{"formula": "AlInO2", "sg": "R-3m", "xc": "r²SCAN", "shear modulus G [GPa]": 101, "E-modulus [GPa]": 253}